Relaxed structures from a DFT study of interstitial Fe in GaAl3P4 (P-43m)

They can include metastable forms and reference structures, such as a clean host or a free molecule. Learned potentials proposed many of the starting structures, and made any amorphous part.

A periodic cell (Al18FeGa6P24, charge +2, atomic moments summing to 3.5 μB), relaxed in r2SCAN with forces of up to 0.16 eV/Å left:
49
Lattice="-5.4726 -5.4726 5.4726 -5.4726 5.4726 5.4726 -5.4726 0 -10.9453" pbc="T T T"
P -6.837 1.362 -6.847
Al -8.195 -2.627 -5.465
Ga -5.484 0.009 -5.453
Al -8.237 2.651 -5.474
P -9.592 -4.096 -4.098
P -6.835 -1.345 -4.068
P -9.598 1.355 -4.081
Al -10.925 2.78 -2.767
Al -10.998 -2.679 -2.705
Al -5.477 -2.725 -2.713
Al -8.205 0.02 -2.717
Al -2.762 0.011 -2.724
Al -5.437 2.705 -2.683
P -9.565 -1.373 -1.37
P -4.118 -1.353 -1.361
P -12.322 1.395 -1.377
P -6.855 1.385 -1.352
P -6.84 -4.081 -1.339
P -9.599 4.096 -1.337
Al -8.207 -2.722 0.03
Fe -13.686 0.01 0.029
Ga -10.838 0.037 -0.002
Ga -5.479 0.005 0.009
Ga -0.133 -0.02 0
Al -8.201 2.751 0.02
P -9.59 -4.092 1.366
P -12.326 -1.356 1.369
P -1.42 -1.38 1.397
P -6.847 -1.35 1.379
P -9.565 1.397 1.398
P -4.111 1.383 1.372
P -6.857 4.135 1.383
Al -5.485 -2.72 2.737
Al -8.202 0.01 2.749
Al -2.768 0.018 2.745
Al -5.523 2.715 2.694
Al -13.699 0.019 2.85
P -6.861 -4.081 4.099
P -4.125 -1.353 4.107
P -9.587 -1.342 4.107
P -6.851 1.391 4.117
P -4.12 4.11 4.099
Al -8.236 -2.729 5.47
Ga -10.953 0.003 5.486
Ga -5.489 0.016 5.464
Al -8.24 2.742 5.465
P -6.85 -1.364 6.821
P -9.599 1.387 6.845
Al -8.216 0.015 8.139

A periodic cell (Al18FeGa6P24, charge +4, atomic moments summing to 2.2 μB), relaxed in r2SCAN with forces of up to 0.14 eV/Å left:
49
Lattice="-5.4726 -5.4726 5.4726 -5.4726 5.4726 5.4726 -5.4726 0 -10.9453" pbc="T T T"
P -6.848 -1.339 -9.534
P -6.899 1.354 -6.803
Al -8.233 -2.72 -5.599
Ga -5.388 0.084 -5.556
Al -8.258 2.741 -5.453
P -6.871 -1.416 -4.074
P -9.611 1.365 -4.103
P -4.138 1.361 -4.058
P -9.555 -4.049 -4.043
Al -11.111 -2.728 -2.741
Fe -8.233 -2.697 -2.72
Al -2.731 0.015 -2.709
Al -8.223 0.098 -2.725
Al -10.957 2.737 -2.746
Al -5.495 2.742 -2.699
P -6.899 -4.048 -1.397
P -9.594 -1.411 -1.357
P -15.047 -1.345 -1.357
P -12.314 1.36 -1.384
P -4.088 -1.338 -1.335
P -6.841 1.367 -1.342
P -9.598 4.067 -1.342
Ga -5.472 0.008 0.019
Al -8.192 2.734 0.016
Al -8.206 -2.723 0.145
Ga -11.037 0.068 0.087
P -12.32 -1.4 1.368
P -6.831 -1.334 1.396
P -9.555 1.352 1.366
P -4.13 1.392 1.369
P -6.87 4.133 1.374
Al -5.484 -2.719 2.747
Al -13.691 -0.11 2.749
Al -2.783 0.021 2.724
Al -5.486 2.744 2.742
Al -8.193 0.016 2.768
Al -10.808 2.749 2.759
P -6.862 -4.052 4.112
P -9.593 -1.345 4.09
P -4.139 -1.334 4.101
P -6.846 1.394 4.118
Ga -5.609 5.391 5.362
Al -8.247 -2.725 5.486
Ga -5.503 0.012 5.47
Al -8.19 2.754 5.479
Ga -10.826 -0.077 5.6
P -6.885 -1.337 6.827
P -9.574 1.426 6.855
Al -8.236 0.014 8.203

A periodic cell (Al18FeGa6P24, charge +4, atomic moments summing to 3.6 μB), relaxed in r2SCAN:
49
Lattice="-5.4726 -5.4726 5.4726 -5.4726 5.4726 5.4726 -5.4726 0 -10.9453" pbc="T T T"
P -6.861 -1.344 -9.549
P -6.889 1.363 -6.815
Al -8.23 -2.73 -5.582
Ga -5.421 0.075 -5.527
Al -8.245 2.745 -5.471
P -9.568 -4.073 -4.069
P -6.867 -1.368 -4.078
P -9.612 1.393 -4.112
P -4.132 1.367 -4.064
Al -11.089 -2.732 -2.734
Fe -8.221 -2.713 -2.726
Al -2.742 0.009 -2.716
Al -8.221 0.128 -2.726
Al -10.965 2.745 -2.741
Al -5.481 2.745 -2.707
P -6.876 -4.071 -1.379
P -9.577 -1.369 -1.374
P -12.314 1.367 -1.384
P -4.096 -1.339 -1.335
P -6.834 1.393 -1.335
P -9.603 4.083 -1.338
Ga -5.474 0 0.024
Al -8.2 2.744 0.024
Al -8.215 -2.73 0.132
Ga -11.023 0.071 0.076
P -12.316 -1.389 1.365
P -6.838 -1.339 1.395
P -9.558 1.363 1.368
P -4.127 1.385 1.375
P -6.86 4.128 1.391
Al -5.486 -2.732 2.748
Al -13.695 -0.112 2.749
Al -2.77 0.013 2.734
Al -5.487 2.731 2.747
Al -8.204 0.013 2.762
Al -10.829 2.743 2.756
P -6.863 -4.064 4.115
P -9.582 -1.349 4.099
P -4.137 -1.339 4.102
P -6.849 1.388 4.121
Ga -5.591 5.395 5.382
Al -8.242 -2.735 5.489
Ga -5.5 0.004 5.47
Al -8.204 2.739 5.482
Ga -10.853 -0.08 5.581
P -6.876 -1.337 6.831
P -9.585 1.407 6.854
Al -8.231 0.01 8.212
P -9.584 -1.347 9.578

A periodic cell (Al18FeGa6P24, charge -2), relaxed in r2SCAN:
49
Lattice="-5.4726 -5.4726 5.4726 -5.4726 5.4726 5.4726 -5.4726 0 -10.9453" pbc="T T T"
Al -8.2 -0.001 -8.192
P -6.828 1.388 -6.855
P -9.561 4.087 -6.853
P -9.573 -1.372 -6.828
Ga -10.941 0.002 -5.467
Ga -5.471 0.002 -5.485
Al -8.197 2.726 -5.461
Ga -10.94 5.455 -5.472
Al -8.211 -2.737 -5.415
P -9.598 -4.117 -4.128
P -12.3 -1.373 -4.094
P -6.826 -1.354 -4.128
P -9.571 1.358 -4.095
Fe -8.192 -2.755 -2.736
Al -10.88 -2.734 -2.74
Al -5.544 -2.737 -2.735
Al -8.208 -0.061 -2.737
Al -13.665 0.008 -2.73
Al -2.758 0.008 -2.747
Al -10.937 2.728 -2.726
Al -5.484 2.728 -2.747
P -9.596 -1.353 -1.351
P -4.122 -1.371 -1.383
P -12.323 1.383 -1.353
P -6.85 1.359 -1.377
P -9.566 4.115 -1.385
Al -8.208 -2.733 -0.057
Ga -10.952 0.003 0.015
Ga -5.479 0.002 -0.007
Al -8.226 2.728 -0.013
P -9.573 -4.088 1.351
P -12.331 -1.36 1.386
P -6.848 -1.371 1.355
P -9.593 1.388 1.382
P -4.095 1.366 1.37
P -6.86 4.085 1.38
Al -5.474 -2.726 2.736
Al -8.22 0 2.718
Al -13.683 0.055 2.736
Al -5.475 2.726 2.737
P -6.845 -4.106 4.091
P -9.571 -1.384 4.095
P -12.299 1.352 4.131
P -6.853 1.366 4.103
Al -8.195 -2.735 5.473
Ga -10.956 -0.017 5.472
Al -8.229 2.739 5.468
P -6.852 4.086 6.849
P -9.576 1.369 6.85

A periodic cell (Al18FeGa6P24, charge -1, atomic moments summing to 1.6 μB), relaxed in r2SCAN with forces of up to 0.14 eV/Å left:
49
Lattice="-5.4726 -5.4726 5.4726 -5.4726 5.4726 5.4726 -5.4726 0 -10.9453" pbc="T T T"
Al -8.188 -0.009 -8.215
P -6.813 1.363 -6.865
P -9.549 4.076 -6.864
Al -8.198 -2.757 -5.505
Ga -5.457 -0.018 -5.498
Al -8.183 2.715 -5.48
P -9.57 -4.119 -4.163
P -12.291 -1.386 -4.114
P -6.826 -1.39 -4.14
P -9.556 1.345 -4.118
P -4.101 1.351 -4.115
Al -10.894 -2.754 -2.761
Fe -8.187 -2.747 -2.755
Al -13.66 -0.013 -2.752
Al -8.193 -0.046 -2.752
Al -2.732 -0.012 -2.752
Al -10.917 2.718 -2.751
Al -5.47 2.717 -2.751
P -9.564 -1.389 -1.366
P -4.101 -1.384 -1.391
P -6.833 1.346 -1.385
P -12.291 1.351 -1.39
P -9.553 4.1 -1.397
Al -8.192 -2.754 0.001
Ga -10.937 -0.018 -0.003
Ga -5.456 -0.009 -0.019
Al -8.208 2.716 -0.024
P -12.311 -1.376 1.369
P -6.822 -1.373 1.353
P -9.576 1.363 1.362
P -4.082 1.357 1.355
P -6.842 4.076 1.36
Al -5.459 -2.746 2.721
Al -13.667 0.029 2.72
Al -8.2 -0.007 2.712
Al -10.97 2.717 2.729
Al -5.459 2.716 2.721
P -6.826 -4.12 4.082
P -9.55 -1.397 4.078
P -4.095 -1.373 4.09
P -12.294 1.352 4.133
P -6.835 1.358 4.09
Al -8.181 -2.752 5.459
Ga -10.924 -0.045 5.461
Ga -5.461 -0.01 5.463
Al -8.21 2.723 5.456
Ga -5.467 5.428 5.454
P -9.565 1.354 6.831
P -6.838 4.073 6.837

A periodic cell (Al18FeGa6P24, charge +1, atomic moments summing to 2.8 μB), relaxed in r2SCAN with forces of up to 0.17 eV/Å left:
49
Lattice="-5.4726 -5.4726 5.4726 -5.4726 5.4726 5.4726 -5.4726 0 -10.9453" pbc="T T T"
P -6.848 1.342 -6.836
Al -8.189 -2.742 -5.514
Ga -5.411 -0.001 -5.534
Al -8.21 2.718 -5.479
P -9.589 -4.127 -4.107
P -6.811 -1.356 -4.142
P -4.108 1.342 -4.101
P -9.586 1.356 -4.126
P -12.295 4.103 -4.115
Al -11.007 -2.769 -2.763
Fe -8.188 -2.755 -2.754
Al -8.178 0.045 -2.771
Al -10.946 2.718 -2.757
Al -2.722 -0.017 -2.747
Al -5.467 2.72 -2.739
P -9.546 -1.403 -1.399
P -4.091 -1.386 -1.382
P -12.302 1.344 -1.384
P -6.818 1.354 -1.367
P -9.56 4.058 -1.39
Ga -10.948 -0.006 0.002
Ga -5.447 -0.017 -0.012
Al -8.188 2.718 -0.006
Al -8.182 -2.767 0.058
P -12.292 -1.398 1.346
P -6.828 4.102 1.347
P -6.817 -1.368 1.361
P -9.56 1.346 1.354
P -4.091 1.352 1.359
Al -5.461 -2.749 2.724
Al -13.663 -0.066 2.721
Al -8.188 -0.008 2.727
Al -2.731 -0.019 2.723
Al -10.91 2.727 2.714
Al -5.462 2.72 2.712
P -6.835 -4.108 4.085
P -9.549 -1.393 4.074
P -4.099 -1.384 4.094
P -12.312 1.339 4.119
P -6.828 1.363 4.087
P -4.077 4.077 4.074
Ga -5.468 -0.014 5.448
Ga -5.48 5.427 5.402
Al -8.2 -2.758 5.464
Ga -10.867 -0.043 5.483
Al -8.185 2.73 5.455
P -6.841 -1.371 6.817
P -9.553 1.376 6.832
Al -8.201 -0.01 8.191

A periodic cell (Al18FeGa6P24, charge +3, atomic moments summing to 4.1 μB), relaxed in r2SCAN:
49
Lattice="-5.4726 -5.4726 5.4726 -5.4726 5.4726 5.4726 -5.4726 0 -10.9453" pbc="T T T"
P -6.86 -1.35 -9.553
P -6.896 1.362 -6.815
Al -8.23 -2.726 -5.582
Ga -5.42 0.082 -5.528
Al -8.251 2.75 -5.463
P -9.575 -4.082 -4.076
P -6.864 -1.375 -4.081
P -9.614 1.383 -4.109
P -4.13 1.363 -4.059
Al -11.087 -2.727 -2.732
Fe -8.22 -2.717 -2.729
Al -2.733 0.007 -2.709
Al -8.223 0.13 -2.725
Al -5.485 2.749 -2.703
Al -10.963 2.752 -2.745
P -6.871 -4.081 -1.373
P -9.581 -1.377 -1.369
P -12.315 1.363 -1.388
P -4.099 -1.343 -1.337
P -6.835 1.382 -1.336
P -9.604 4.082 -1.338
Ga -5.474 0.01 0.024
Al -8.196 2.751 0.019
Al -8.216 -2.725 0.131
Ga -11.023 0.074 0.076
P -12.315 -1.392 1.367
P -6.837 -1.343 1.395
P -9.553 1.361 1.367
P -4.123 1.386 1.379
P -6.86 4.123 1.386
Al -5.487 -2.73 2.749
Al -13.696 -0.101 2.749
Al -2.774 0.011 2.728
Al -5.487 2.739 2.747
Al -8.198 0.013 2.769
Al -10.831 2.746 2.754
P -6.86 -4.07 4.117
P -9.581 -1.356 4.099
P -4.137 -1.342 4.103
P -6.85 1.389 4.118
Ga -5.57 5.409 5.398
Al -8.238 -2.73 5.49
Ga -5.502 0.013 5.472
Al -8.207 2.744 5.481
Ga -10.868 -0.065 5.561
P -6.875 -1.341 6.835
P -9.588 1.402 6.851
Al -8.241 0.009 8.205
P -9.582 -1.355 9.579

A periodic cell (Al18FeGa6P24, charge +3, atomic moments summing to 4.1 μB), relaxed in r2SCAN with forces of up to 0.12 eV/Å left:
49
Lattice="-5.4726 -5.4726 5.4726 -5.4726 5.4726 5.4726 -5.4726 0 -10.9453" pbc="T T T"
Al -8.126 -0.038 -8.182
P -6.817 1.394 -6.875
Al -8.194 -2.732 -5.505
Ga -10.904 -0.002 -5.487
Ga -5.484 -0.01 -5.523
Al -8.192 2.728 -5.506
P -9.552 -4.092 -4.137
P -6.826 -1.356 -4.135
P -12.272 -1.349 -4.112
P -9.566 1.397 -4.132
Al -10.905 -2.737 -2.768
Al -13.652 0.002 -2.753
Al -8.257 -0.038 -2.829
Al -10.953 2.736 -2.768
Al -2.764 0.047 -2.729
P -6.848 -4.093 -1.419
P -9.56 -1.351 -1.391
P -4.071 -1.4 -1.421
P -15.014 -1.35 -1.382
P -12.307 1.381 -1.399
P -6.816 1.381 -1.379
P -9.582 4.119 -1.423
Al -8.205 -2.728 -0.052
Ga -10.957 -0.001 -0.06
Fe -5.453 2.745 -0.05
Ga -5.452 -0.133 -0.03
Ga -16.379 0.004 -0.008
Al -8.334 2.738 -0.03
P -9.548 -4.128 1.3
P -12.319 -1.353 1.322
P -4.103 1.387 1.325
P -6.811 4.081 1.328
P -6.842 -1.4 1.356
P -9.602 1.342 1.351
Al -10.937 -2.744 2.569
Al -5.432 -2.725 2.72
Al -13.68 0.003 2.692
Al -8.15 0.05 2.658
Al -10.953 2.743 2.692
Al -5.453 2.732 2.841
P -6.79 -4.125 4.055
P -9.571 -1.39 4.083
P -4.088 -1.35 4.074
P -6.843 1.344 4.109
Ga -10.931 0.145 5.445
Al -8.05 -2.739 5.451
Al -8.184 2.744 5.461
P -9.539 1.381 6.834
P -6.826 4.12 6.799

A periodic cell (Al18FeGa6P24, charge +2, atomic moments summing to 3.5 μB), relaxed in r2SCAN with forces of up to 0.23 eV/Å left:
49
Lattice="-5.4726 -5.4726 5.4726 -5.4726 5.4726 5.4726 -5.4726 0 -10.9453" pbc="T T T"
P -9.561 -1.382 -6.834
P -6.819 1.344 -6.844
Al -8.196 -2.749 -5.485
Ga -5.428 -0.123 -5.452
Al -8.321 2.715 -5.474
P -9.547 -4.138 -4.124
P -6.824 -1.417 -4.09
P -9.585 1.323 -4.085
P -12.295 4.087 -4.108
Al -10.912 -2.731 -2.83
Al -8.146 0.004 -2.762
Al -2.662 -0.05 -2.71
Al -10.948 2.717 -2.746
Al -5.431 2.692 -2.66
P -9.527 -1.405 -1.37
P -4.07 -1.382 -1.378
P -6.815 1.328 -1.354
P -12.322 1.357 -1.389
P -9.543 4.056 -1.39
Al -8.087 -2.765 -0.002
Fe -11.04 -2.749 0.001
Ga -5.425 -0.031 0.005
Ga -10.902 0.093 -0.041
Al -8.165 2.719 -0.001
P -9.528 -4.12 1.359
P -12.298 -1.374 1.358
P -6.796 -1.381 1.373
P -9.526 1.353 1.367
P -4.079 1.364 1.364
P -6.81 4.085 1.355
Al -5.438 -2.762 2.73
Al -2.77 -0.062 2.687
Al -8.172 -0.027 2.733
Al -10.89 2.714 2.735
Al -5.467 2.704 2.728
Al -13.694 0.024 2.778
P -6.814 -4.112 4.098
P -9.539 -1.382 4.101
P -12.253 1.336 4.084
P -6.826 1.35 4.099
P -4.113 4.095 4.086
Al -8.185 -2.762 5.463
Ga -10.905 -0.029 5.476
Ga -5.475 -0.022 5.458
Al -8.189 2.712 5.466
Ga -5.473 5.453 5.465
P -6.841 -1.379 6.831
P -9.554 1.352 6.833
Al -8.208 -0.021 8.196

A periodic cell (Al18FeGa6P24, charge +1, atomic moments summing to 2.8 μB), relaxed in r2SCAN:
49
Lattice="-5.4726 -5.4726 5.4726 -5.4726 5.4726 5.4726 -5.4726 0 -10.9453" pbc="T T T"
P -9.583 -1.332 -6.83
P -6.862 1.392 -6.843
Al -8.225 -2.714 -5.472
Ga -5.501 0.018 -5.48
Al -8.231 2.756 -5.483
P -9.598 -4.073 -4.112
P -6.867 -1.343 -4.104
P -9.594 1.399 -4.105
P -4.142 1.384 -4.096
Al -5.485 -2.704 -2.773
Al -2.725 0.046 -2.77
Al -10.969 -2.722 -2.74
Al -13.654 0.005 -2.72
Al -8.235 0.023 -2.746
Al -10.957 2.763 -2.739
P -6.89 -4.094 -1.369
P -9.614 -1.334 -1.384
P -4.096 -1.316 -1.4
P -12.326 1.405 -1.368
P -6.88 1.405 -1.384
P -9.591 4.137 -1.371
Al -8.309 -2.729 -0.022
Fe -5.484 -2.698 0.001
Ga -10.975 0.024 -0.005
Ga -5.472 0.113 -0.025
Al -8.242 2.761 -0.007
P -12.333 -1.351 1.354
P -6.849 -1.351 1.358
P -1.386 -1.345 1.371
P -9.596 1.384 1.363
P -4.109 1.401 1.381
P -6.868 4.104 1.375
Al -10.977 -2.708 2.73
Al -13.72 0.002 2.69
Al -2.747 0.021 2.738
Al -5.484 2.76 2.744
Al -5.475 -2.73 2.818
Al -8.245 0.039 2.751
P -6.872 -4.091 4.121
P -9.587 -1.359 4.093
P -6.854 1.384 4.1
Ga -5.486 -5.457 5.476
Al -8.225 -2.708 5.482
Ga -10.969 -0.049 5.474
Ga -5.484 0.028 5.481
Al -8.194 2.77 5.46
P -6.85 -1.348 6.834
P -9.598 1.377 6.867
P -9.592 -1.337 9.568

A periodic cell (Al18FeGa6P24, atomic moments summing to 2.1 μB), relaxed in r2SCAN with forces of up to 0.24 eV/Å left:
49
Lattice="-5.4726 -5.4726 5.4726 -5.4726 5.4726 5.4726 -5.4726 0 -10.9453" pbc="T T T"
P -6.854 1.37 -6.902
Al -8.207 -2.743 -5.527
Ga -5.464 0.046 -5.537
Al -8.216 2.729 -5.523
P -9.575 -4.113 -4.161
P -6.847 -1.356 -4.148
P -9.577 1.362 -4.149
Al -10.949 -2.748 -2.797
Al -8.226 -0.005 -2.775
Al -2.735 -0.009 -2.779
Al -10.938 2.722 -2.769
Al -5.476 2.723 -2.77
P -9.565 -1.402 -1.426
P -4.105 -1.374 -1.418
P -12.324 1.315 -1.434
P -6.853 1.356 -1.414
P -9.561 4.122 -1.403
Ga -10.951 -0.073 -0.062
Fe -10.998 2.721 -0.057
Al -8.202 -2.752 -0.04
Ga -5.478 -0.009 -0.047
Al -8.206 2.733 -0.043
P -9.572 -4.105 1.336
P -12.318 -1.397 1.33
P -6.85 -1.37 1.325
P -9.598 1.359 1.316
P -4.109 1.361 1.321
P -6.842 4.1 1.327
Al -5.483 -2.737 2.698
Al -13.682 -0.011 2.663
Al -8.21 0.005 2.695
Al -2.742 -0.012 2.687
Al -10.959 2.731 2.706
Al -5.473 2.73 2.689
P -6.845 -4.112 4.063
P -9.581 -1.372 4.056
P -4.105 -1.373 4.06
P -12.329 1.349 4.052
P -6.844 1.373 4.06
Al -8.214 -2.744 5.426
Ga -10.951 -0.006 5.424
Ga -5.478 -0.004 5.428
Al -8.208 2.738 5.433
Ga -5.476 5.46 5.428
P -6.847 -1.371 6.794
P -9.594 1.38 6.787
P -6.835 4.093 6.812
Al -8.237 0 8.141
P -9.58 -1.375 9.529

A periodic cell (Al18FeGa6P24, atomic moments summing to 2 μB), relaxed in r2SCAN:
49
Lattice="-5.4726 -5.4726 5.4726 -5.4726 5.4726 5.4726 -5.4726 0 -10.9453" pbc="T T T"
P -6.842 1.362 -6.874
Al -8.184 -2.696 -5.541
Ga -5.404 0.054 -5.519
Al -8.198 2.728 -5.499
P -6.808 -1.334 -4.222
P -9.519 -4.049 -4.083
P -9.558 1.364 -4.117
Al -10.993 -2.71 -2.754
Al -8.177 -0.021 -2.762
Al -2.719 0.008 -2.757
Al -10.934 2.733 -2.763
Al -5.488 -2.703 -2.747
Fe -8.053 -2.592 -2.582
P -9.653 -1.367 -1.375
P -4.098 -1.351 -1.393
P -12.307 1.372 -1.398
P -6.835 1.372 -1.398
P -9.568 4.094 -1.395
Al -8.187 -2.71 -0.031
Ga -16.388 0.019 -0.019
Ga -5.459 0.02 -0.025
Ga -10.941 0.054 0.018
Al -8.192 2.745 -0.022
P -12.298 -1.377 1.329
P -6.835 -1.344 1.336
P -4.088 1.386 1.346
P -6.825 4.113 1.348
P -9.539 -4.079 1.354
P -9.565 1.404 1.368
Al -10.936 -2.73 2.712
Al -5.478 -2.717 2.703
Al -13.651 -0.047 2.723
Al -8.199 0.018 2.716
Al -2.73 0.001 2.703
Al -5.462 2.744 2.717
P -6.822 -4.093 4.079
P -9.563 -1.362 4.073
P -4.111 -1.356 4.061
P -12.295 1.294 4.098
P -6.828 1.381 4.086
Al -8.2 -2.731 5.436
Ga -5.453 0.013 5.448
Al -8.191 2.759 5.441
Ga -10.882 0.004 5.492
P -6.845 -1.352 6.795
P -9.543 1.403 6.837
P -6.818 4.114 6.819
Al -8.192 0.003 8.189
P -9.557 -1.364 9.555

A periodic cell (Al18FeGa6P24, charge -1, atomic moments summing to 1.6 μB), relaxed in r2SCAN with forces of up to 0.23 eV/Å left:
49
Lattice="-5.4726 -5.4726 5.4726 -5.4726 5.4726 5.4726 -5.4726 0 -10.9453" pbc="T T T"
P -6.836 -1.36 -9.568
Al -8.188 0.026 -8.203
P -6.812 1.382 -6.841
Al -8.197 -2.724 -5.511
Ga -10.925 0.026 -5.469
Ga -5.424 0.005 -5.481
Al -8.173 2.749 -5.465
P -6.837 -1.342 -4.154
P -9.559 -4.083 -4.136
P -12.288 -1.349 -4.104
P -9.552 1.387 -4.101
Al -10.913 -2.734 -2.747
Fe -8.033 -2.738 -2.75
Al -5.492 -2.729 -2.725
Al -13.65 0.022 -2.737
Al -8.173 0.01 -2.742
Al -2.715 0.018 -2.735
Al -10.922 2.752 -2.741
P -15.009 -1.363 -1.375
P -9.549 -1.372 -1.387
P -4.089 -1.354 -1.384
P -12.281 1.379 -1.374
P -6.816 1.382 -1.369
P -9.542 4.118 -1.389
Al -8.174 -2.725 0.017
Ga -16.4 -0.012 -0.006
Ga -10.916 0.013 0.007
Ga -5.44 0.016 -0.008
Al -8.193 2.752 -0.007
P -9.557 -4.087 1.379
P -12.291 -1.345 1.383
P -6.818 -1.335 1.364
P -9.563 1.397 1.375
P -4.079 1.395 1.369
P -6.824 4.108 1.376
Al -10.927 -2.72 2.736
Al -5.456 -2.712 2.727
Al -8.19 0.028 2.729
Al -13.644 0.056 2.742
Al -5.451 2.749 2.743
P -6.813 -4.086 4.095
P -9.53 -1.371 4.092
P -4.099 -1.34 4.095
P -6.828 1.392 4.107
P -12.269 1.362 4.183
Al -8.169 -2.727 5.472
Ga -10.891 -0.031 5.482
Al -8.202 2.758 5.468
P -9.551 1.387 6.848

A periodic cell (Al18FeGa6P24, charge -1, atomic moments summing to 1.7 μB), relaxed in r2SCAN with forces of up to 0.18 eV/Å left:
49
Lattice="-5.4726 -5.4726 5.4726 -5.4726 5.4726 5.4726 -5.4726 0 -10.9453" pbc="T T T"
P -6.822 1.368 -6.874
Al -8.2 -2.727 -5.491
Ga -5.448 -0.002 -5.502
Al -8.19 2.733 -5.494
P -9.558 -4.107 -4.131
P -6.823 -1.37 -4.134
P -9.568 1.367 -4.129
Al -10.928 -2.736 -2.772
Al -8.18 0.006 -2.766
Al -2.743 0.003 -2.766
Al -10.925 2.75 -2.764
P -6.842 -4.1 -1.381
P -9.546 -1.38 -1.415
P -4.105 -1.372 -1.404
P -12.317 1.391 -1.409
P -6.829 1.394 -1.406
P -9.546 4.108 -1.403
Ga -10.944 -0.01 -0.091
Al -8.192 -2.739 -0.02
Ga -5.478 0.003 -0.041
Al -8.21 2.726 -0.017
P -9.573 -4.088 1.345
P -12.3 -1.356 1.308
P -6.845 -1.356 1.345
P -9.583 1.36 1.298
P -4.102 1.363 1.342
P -6.849 4.099 1.347
Al -10.926 -2.694 2.709
Al -5.473 -2.724 2.701
Al -13.64 0.002 2.703
Fe -10.889 0.036 2.713
Al -8.247 -0.008 2.708
Al -2.726 0.002 2.707
Al -10.937 2.713 2.704
Al -5.47 2.736 2.707
P -6.83 -4.105 4.068
P -9.557 -1.375 4.12
P -4.096 -1.364 4.076
P -6.849 1.367 4.06
Al -8.199 -2.743 5.446
Ga -5.473 0.012 5.435
Al -8.202 2.743 5.43
Ga -10.942 0.006 5.473
P -6.831 -1.363 6.813
P -9.563 1.387 6.812
P -6.828 4.108 6.808
Al -8.204 0.007 8.174
P -9.561 -1.371 9.543
Ga -10.927 0.003 10.91

A periodic cell (Al18FeGa6P24, charge +3, atomic moments summing to 4.1 μB), relaxed in r2SCAN:
49
Lattice="-5.4726 -5.4726 5.4726 -5.4726 5.4726 5.4726 -5.4726 0 -10.9453" pbc="T T T"
P -6.835 -1.331 -9.579
Al -8.205 0.001 -8.203
P -6.862 1.402 -6.85
P -9.576 -1.332 -6.829
Ga -5.478 0.011 -5.611
Al -8.272 -2.769 -5.521
Al -8.222 2.757 -5.474
P -9.578 -4.081 -4.087
P -12.317 -1.344 -4.093
P -6.827 -1.341 -4.074
P -9.6 1.401 -4.118
P -4.115 1.365 -4.081
Al -10.96 -2.718 -2.751
Al -13.679 0.018 -2.731
Al -8.349 0.013 -2.734
Fe -5.463 0.022 -2.726
Al -2.59 0.014 -2.729
Al -10.968 2.749 -2.748
P -15.037 -1.345 -1.366
P -4.114 -1.342 -1.383
P -12.311 1.397 -1.363
P -6.831 1.364 -1.377
P -9.559 4.099 -1.397
P -6.853 -4.121 -1.337
P -9.61 -1.376 -1.338
Al -8.161 -2.675 -0.034
Ga -16.392 0.009 0
Ga -10.971 0.023 -0.004
Al -8.252 2.797 0.05
Ga -5.463 0.015 0.148
P -6.855 -1.371 1.409
P -12.335 -1.341 1.356
P -9.559 1.35 1.353
P -4.076 1.403 1.391
P -6.801 4.097 1.353
Al -10.947 -2.588 2.743
Al -13.685 0.027 2.724
Al -10.944 2.625 2.74
Al -5.447 -2.723 2.759
Al -8.202 0.025 2.764
Al -5.45 2.755 2.764
P -6.817 -4.072 4.132
P -9.554 -1.344 4.129
P -6.833 1.393 4.099
Al -8.191 -2.713 5.488
Ga -10.911 0.023 5.491
Ga -5.491 0.008 5.481
Al -8.141 2.705 5.531
P -9.574 1.4 6.849

A periodic cell (Al18FeGa6P24, charge +1, atomic moments summing to 2.8 μB), relaxed in r2SCAN:
49
Lattice="-5.4726 -5.4726 5.4726 -5.4726 5.4726 5.4726 -5.4726 0 -10.9453" pbc="T T T"
Al -8.138 -0.037 -8.148
P -9.554 -1.379 -6.819
P -6.813 1.376 -6.812
Al -8.192 -2.754 -5.453
Ga -5.465 -0.017 -5.46
Al -8.202 2.722 -5.456
Ga -10.921 -0.02 -5.448
Ga -10.925 5.459 -5.44
P -9.557 -4.114 -4.084
P -12.297 -1.378 -4.078
P -6.821 -1.384 -4.091
P -4.076 1.336 -4.097
P -9.561 1.358 -4.085
P -12.294 4.083 -4.088
Al -10.92 -2.745 -2.72
Al -13.661 -0.014 -2.712
Al -8.202 -0.027 -2.744
Al -2.728 0.005 -2.682
Al -10.936 2.714 -2.722
P -6.846 -4.104 -1.364
P -9.553 -1.372 -1.35
P -4.078 -1.398 -1.356
P -9.58 4.099 -1.366
P -15.029 -1.369 -1.344
P -12.3 1.358 -1.35
P -6.825 1.366 -1.334
Al -8.201 -2.746 0.015
Ga -5.435 -0.089 0.046
Ga -10.94 -0.019 0.006
Al -8.288 2.726 0.024
Fe -5.441 2.741 0.034
P -12.313 -1.378 1.375
P -6.83 -1.405 1.403
P -9.582 1.333 1.405
P -4.06 1.316 1.423
P -6.843 4.092 1.377
Al -10.918 -2.738 2.681
Al -13.672 -0.015 2.749
Al -8.156 0.006 2.743
Al -5.445 -2.752 2.769
Al -10.938 2.725 2.752
Al -5.429 2.705 2.801
P -6.817 -4.118 4.132
P -9.559 -1.37 4.086
P -6.821 1.354 4.134
Al -8.163 -2.754 5.504
Ga -10.928 0.066 5.473
Al -8.188 2.721 5.498
P -9.551 1.359 6.87
